DFT results

* Ge(111), with one H on each top Ge atom, etch step (*Ge)GeH2(OH) + HF(g) + H2O(g) → *GeH + GeH2F(OH)(g) + H2O(g) (HF breaking the last Ge-Ge back bond, with H2O as the proton's relay), 1.25 nm² cell: RPBE//r2SCAN+rVV10 (remark: r2SCAN+rVV10 missed its lab check on barriers) forward barrier from the adsorbed state 1.56 eV, TS energy relative to isolated reactants 1.07 eV, reverse activation energy relative to the adsorbed products 1.23 eV, overall activation energy (maximum energy rise from any state to any later state, desorption included) 1.56 eV
* amorphous Si3N4 with 4.3 NH2 and 4.3 NH per nm², etch step (*N)2(*NH)SiF + HF(g) + HF(g) → (*N)(*NH)SiF2 + *NH + HF(g) (HF breaking the Si-N back bond (to *N), with a second HF as the proton's relay), at the Si that starts bonded to F at 1.61, N at 1.70, N at 1.78 and N at 1.82 Å, whose 1.78 Å bond breaks, 1.16 nm² cell: HSE06-D3(BJ)//r2SCAN+rVV10 (remark: r2SCAN+rVV10 missed its lab check on barriers; a higher saddle may lie on the way; a proton is already shared or passed in the adsorbed state; its edge-sharing tetrahedra may be unusually reactive; one patch of a glass that a learned potential made; one site of one small amorphous model; the surface is metastable, as it has a lower form) forward barrier from the adsorbed state 1.68 eV
* monolayer WSe2, etch step Cl2(g) → Cl (held as an anion, near the surface but with no covalent bond to it) + Cl (on 1 Se) (Cl2 breaking its Cl-Cl bond), 1.51 nm² cell: RPBE//r2SCAN+rVV10 (remark: not checked against measurements) forward barrier from the adsorbed state 1.35 eV, TS energy relative to isolated reactants 1.38 eV, E<sub>a</sub> (reverse) 0.21 eV
* bare α-quartz SiO2(0001), closed by siloxane bridges, etch step (*O)SiF3 + HF(g) → *OH + SiF4(g) (HF breaking the last Si-O back bond; once the site has reacted with 3 HF), 1.44 nm² cell: RPBE//r2SCAN+rVV10 (remark: r2SCAN+rVV10 missed its lab check on barriers) forward barrier from the adsorbed state 0.97 eV, TS energy relative to isolated reactants 1.07 eV, reverse activation energy relative to the adsorbed products 1.52 eV, overall activation energy (maximum energy rise from any state to any later state, desorption included) 1.07 eV
* bare (110) surface of rutile TiO<sub>2</sub>, etch step *TiF + HF(g) → *TiF-F + H (on 1 O) (HF splitting its H-F bond; once the site has reacted with 1 HF), 1.15 nm² surface cell: r2SCAN+rVV10 (remark: not checked against measurements; a higher saddle may lie on the way; sensitive to the slab's thickness) activation energy E<sub>a</sub>, referenced to the adsorbed state 0.91 eV, transition state energy with respect to the separated reactants -0.04 eV, E<sub>b</sub>,rev 0.37 eV
* otherwise clean InP(110) surface, reaction H2(g) + Cl* → H* + HCl(g) (exchange with a surface group; the molecule's H atom bonds to the surface group's Cl atom, and the rest of the molecule stays on the surface) at a surface In atom, neighbouring P capped by H, 1.47 nm² simulation cell: rev-vdW-DF2//r2SCAN+rVV10 (remark: not checked against measurements; the products lie above the transition state; the saddle covers only part of the step) E<sub>act</sub>, measured from the start of the reaction coordinate 0.45 eV, E<sub>TS</sub> relative to separated reactants 0.35 eV, overall activation energy, largest rise from any state to a later one, with desorption included 1.29 eV
* bare Si(001)-(2×1) surface with rebonded SB steps, reaction NH3(g) → NH2* + H* (dissociative adsorption) at the two atoms of the upper terrace's last dimer (bare Si and bare Si), 4.73 nm² surface cell: r2SCAN+rVV10 (remark: this method missed its lab check on barriers; the steps were kept buckled, though a level form with spins is lower in some methods) E<sub>a</sub> (relative to the adsorbed state) 1.09 eV, E<sub>TS</sub> relative to separated reactants -0.51 eV, energy barrier of the reverse step 1.71 eV
* amorphous SiBCN with 8 at.% H (Si<sub>28</sub>B<sub>24</sub>N<sub>54</sub>C<sub>8</sub>H<sub>10</sub> model), reaction B-C + CH3OH → B-OCH3 + H-C of one molecule with one B-C bond, one representative bond, d(B–C) = 1.6 Å, attacked B bound to 2 N + 1 C, leaving C to 2 B + 2 Si, angles to the bond at C = 92°, 118°, 121°: r2SCAN on r2SCAN+rVV10 geometries (remark: barely checked against measurements; the glass is a bond-switching model; other bonds change too; this glass's gap and easiest reactions may be those of defects; probably about 0.2 eV too low, to judge by coupled cluster on molecules; includes the molecule's move from another atom, where it may react more easily) reaction barrier measured from the molecule's most stable state beside the bond 3.45 eV
* clean AlN(11-20) surface, reaction PH3(g) → PH2* + H* (dissociative adsorption; PH2 goes to the Al atom and H to the N atom) at two bonded surface atoms (bare Al and bare N), 1.07 nm² supercell: RPBE//r2SCAN+rVV10 (remark: r2SCAN+rVV10 missed its lab check on barriers) forward barrier from the adsorbed state 1.11 eV, TS energy relative to isolated reactants 0.65 eV, E<sub>a</sub> (reverse) 1.42 eV
* Ta(110) bearing 0.8 terrace Cl per nm², etch step *TaOCl2 + *Cl → TaOCl3(g) (the Ta is an adatom, and takes Cl from the terrace), 1.23 nm² surface cell: RPBE//r2SCAN+rVV10 (remark: not checked against measurements; a higher saddle may lie on the way) reaction barrier 0.68 eV, reverse activation energy from the adsorbed products 0.07 eV, overall energy barrier, desorption included (largest energy rise from any state to any later state) 2.83 eV
* bare m-ZrO<sub>2</sub>(-111) surface, ligand transfer O* + BBr3 → O-BBr2* + Br*, which hands Br to a top Zr atom (originally bonded to 6 O), 1.33 nm² surface cell: r2SCAN+rVV10 (remark: not checked against measurements; a higher saddle may lie on the way; the ligand ends on another atom; the saddle covers only a later part of the step) activation energy E<sub>a</sub>, referenced to the adsorbed state 0.03 eV, transition state energy with respect to the separated reactants -3.10 eV
* ZnF<sub>2</sub>(110) with an extra ZnF<sub>2</sub> formula unit, ligand transfer F* + Sn(acac)2 → acac* + SnF(acac), which hands acac to the added Zn atom (originally bonded to 5 F), 1.65 nm² surface cell: HSE06-D3(BJ)//r2SCAN+rVV10 (remark: r2SCAN+rVV10 missed its lab check on barriers; a higher saddle may lie on the way; a lower path may exist; the saddle covers only a later part of the step) transition-state energy relative to the initial state of the path 0.84 eV, transition state energy with respect to the separated reactants -1.23 eV
* clean GaN(10-10) slab, etch step *GaCl + Cl2(g) → *GaCl-Cl + Cl (on 1 N), where Cl is shared with Ga (Cl2 splitting its Cl-Cl bond; once the site has reacted with 1 Cl2), 0.99 nm² surface cell: r2SCAN+rVV10 (remark: not checked against measurements; a barrierless path may exist; a higher saddle may lie on the way; a lower path may exist; the saddle covers only a later part of the step) transition-state energy relative to the initial state of the path 0.57 eV, transition state energy with respect to the separated reactants -2.38 eV
* H-covered Ge(001)-2×1, reaction Si2H6(g) + H* → SiH3* + SiH4(g) (exchange with a surface group; the molecule's Si atom gives one of its own H atoms to the leaving group, and takes the surface's) at a surface Sn atom next to Ge, 2.56 nm² cell: r2SCAN+rVV10 (remark: not checked against measurements) E<sub>a</sub> (relative to the adsorbed state) 1.85 eV, E<sub>TS</sub> relative to separated reactants 1.50 eV, reverse activation energy from the adsorbed products 2.15 eV, overall activation energy, largest rise from any state to a later one, with desorption included 1.85 eV
* otherwise clean GaP(110), reaction Cl* + H* → HCl(g) (recombinative desorption) at two bonded surface atoms (Ga-Cl and P-H), 1.25 nm² supercell: HSE06-D3(BJ)//r2SCAN+rVV10 (remark: r2SCAN+rVV10 missed its lab check on barriers) energy barrier 1.54 eV, reverse activation energy relative to the adsorbed products 0.31 eV, overall activation energy (maximum energy increase from any state to any later state, including desorption) 1.62 eV
* fluorinated wurtzite ZnO (10-10) surface with an F coverage of 11.9 nm⁻², ligand transfer F* + SiI(CH3)3 → I* + SiF(CH3)3, which hands I to a top Zn atom (originally bonded to 4 F and 1 O), 1.34 nm² surface cell: RPBE//r2SCAN+rVV10 (remark: r2SCAN+rVV10 missed its lab check on barriers; a higher saddle may lie on the way; the surface is metastable, as it has a lower form) activation energy E<sub>a</sub>, referenced to the adsorbed state 0.36 eV, transition state energy with respect to the separated reactants 1.14 eV, reverse activation energy from the adsorbed products 1.85 eV
* α-AlF<sub>3</sub>(01-12), six-coordinated site, ligand transfer F* + Ga(NMe2)3 → NMe2* + GaF(NMe2)2, which hands NMe2 to a top Al atom (originally bonded to 6 F), 1.92 nm² surface cell: r2SCAN+rVV10 (remark: this method missed its lab check on barriers; the saddle may be that of another motion) activation energy E<sub>a</sub>, referenced to the adsorbed state 1.95 eV, transition state energy with respect to the separated reactants -1.55 eV, reverse activation energy from the adsorbed products 0.80 eV, overall energy barrier, desorption included (largest energy rise from any state to any later state) 4.05 eV
* hydroxylated HfO<sub>2</sub> (monoclinic) (001), 7.6 bridging OH/nm^2, reaction O-H* + MgCp2 → O-Mg(C5H5)* + CpH (first ligand exchange), 1.06 nm² surface cell: rev-vdW-DF2//r2SCAN+rVV10 (remark: r2SCAN+rVV10 missed its lab check on barriers; a higher saddle may lie on the way) E<sub>a</sub> (relative to the adsorbed state) 0.25 eV, E<sub>TS</sub> relative to separated reactants -0.68 eV, reverse activation energy from the adsorbed products 0.78 eV
* (2×1) oxygen-covered W(110) surface at half-monolayer coverage in threefold sites, reaction MeOH → OMe* + H* (dissociative adsorption), 1.13 nm² surface cell: rev-vdW-DF2//r2SCAN+rVV10 (remark: r2SCAN+rVV10 missed its lab check on barriers) E<sub>a</sub> (relative to the adsorbed state) 0.34 eV, E<sub>TS</sub> relative to separated reactants -0.47 eV, energy barrier of the reverse step 0.18 eV
* 2×1-reconstructed diamond(001) surface, otherwise fully H-terminated, reaction C2H2(g) → C2H2* (addition to dangling bonds; one C atom bonds to the bare site) at a bare C atom, neighbouring C capped by H, 1.01 nm² simulation cell: rev-vdW-DF2//r2SCAN+rVV10 (remark: r2SCAN+rVV10 missed its lab check on barriers) E<sub>a</sub> (relative to the adsorbed state) 0.20 eV, E<sub>TS</sub> relative to separated reactants -0.03 eV, energy barrier of the reverse step 1.37 eV
* unpassivated β-Ga<sub>2</sub>O<sub>3</sub> (010) surface, etch step PF3(g) → F (on 2 Ga) + PF2 (on 1 Ga and 1 O), with the surface's Ga-O parted (PF3 breaking its P-F bond), 1.37 nm² surface cell: r2SCAN+rVV10 (remark: not checked against measurements; the path starts from an adduct; the saddle covers only a later part of the step; the surface is metastable, as it has a lower form) forward barrier from the adsorbed state 0.16 eV, TS energy relative to isolated reactants -1.14 eV
* clean alpha-Al<sub>2</sub>O<sub>3</sub> (1-102), etch step *OH + *OH → *O + H2O(g) (H2O forming from OH and a neighbouring OH; once the site has reacted with 2 HCl), 1.22 nm² surface cell: RPBE//r2SCAN+rVV10 (remark: not checked against measurements; the initial surface may have a lower form) activation energy E<sub>a</sub> 1.28 eV, reverse activation energy relative to the adsorbed products 0.07 eV
* a-Nb<sub>2</sub>O<sub>5</sub>, reaction Nb-O + H2S → Nb-SH + H-O of one molecule with one Nb-O bond, one scissile bond of 3.39 Å selected for a low-lying transition state, with 5 O around the target Nb and 2 Nb around the leaving O, whose other bonds are at 113° and 134° to it: rev-vdW-DF2 on r2SCAN+rVV10 geometries (remark: barely checked against measurements; a learned potential made the glass; other bonds change too; probably about 0.2 eV too low, to judge by coupled cluster on molecules; the search is unsure in glasses with a metal; the attacked bond doesn't fully break; a higher saddle may lie on the way) reaction barrier measured from the molecule's most stable state beside the bond 0.27 eV
* clean InP(110), reaction As (adatom) + P (top layer) → As (top layer) + P (adatom) (an adatom's exchange into the top layer), 1.47 nm² cell: r2SCAN+rVV10 (remark: not checked against measurements) energy barrier 0.68 eV, energy barrier of the reverse step 0.55 eV